Computed values

Q: What does r2SCAN give for BaPtN (space group P42/mmc)?
A: The ρ(300 K) for 8 nm × 8 nm wire from r2SCAN is 6.5 uOhm cm.

Task: estimate the r2SCAN result for Zr2Al3 (space group Fdd2, no. 43).
Answer: ρ(300 K) for 8 nm × 8 nm wire from r2SCAN 38.0 uOhm cm

Q: What does r2SCAN give for MgTaOs2 (space group Fm-3m)?
A: The ρ(300 K) for 8 nm × 8 nm wire from r2SCAN is 26.6 uOhm cm.

Task: estimate the r2SCAN result for Li3Pd4Pb (space group P4/mmm, no. 123).
Answer: ρ(300 K) for 8 nm × 8 nm wire from r2SCAN 13.1 uOhm cm

Q: What does r2SCAN give for HfTiTcB2 (space group Pmc21, no. 26)?
A: The ρ(300 K) for 8 nm × 8 nm wire from r2SCAN is 18.0 uOhm cm.

Task: estimate the r2SCAN result for Li3Pd2Pt (space group P-3m1, no. 164).
Answer: ρ(300 K) for 8 nm × 8 nm wire from r2SCAN 8.1 uOhm cm

Q: What does r2SCAN give for GaTh3Se3 (space group Pm-3m, no. 221)?
A: The ρ(300 K) for 8 nm × 8 nm wire from r2SCAN is 77.7 uOhm cm.

Task: estimate the r2SCAN result for Y3AlBr3 (space group Pm-3m, no. 221).
Answer: ρ(300 K) for 8 nm × 8 nm wire from r2SCAN 78.4 uOhm cm

Task: estimate the r2SCAN result for CaPtH3 (space group Pm-3m, no. 221).
Answer: ρ(300 K) for 8 nm × 8 nm wire from r2SCAN 8.1 uOhm cm

Q: What does r2SCAN give for YbGaAl (space group P63mc)?
A: The ρ(300 K) for 8 nm × 8 nm wire from r2SCAN is 38.6 uOhm cm.

Task: estimate the r2SCAN result for LiMgBe4 (space group F-43m).
Answer: ρ(300 K) for 8 nm × 8 nm wire from r2SCAN 17.9 uOhm cm

Q: What does r2SCAN give for LaZn3Ga (space group I4mm, no. 107)?
A: The ρ(300 K) for 8 nm × 8 nm wire from r2SCAN is 30.4 uOhm cm.

Task: estimate the r2SCAN result for LaNiGe2Si (space group I4mm).
Answer: ρ(300 K) for 8 nm × 8 nm wire from r2SCAN 23.7 uOhm cm

Task: estimate the r2SCAN result for AcSi3 (space group P63/mmc, no. 194).
Answer: ρ(300 K) for 8 nm × 8 nm wire from r2SCAN 14.5 uOhm cm

Task: estimate the r2SCAN result for La4P3Se (space group Pm-3m, no. 221).
Answer: ρ(300 K) for 8 nm × 8 nm wire from r2SCAN 52.4 uOhm cm

Task: estimate the r2SCAN result for LiOs2Be7Si2 (space group P3m1, no. 156).
Answer: ρ(300 K) for 8 nm × 8 nm wire from r2SCAN 48.0 uOhm cm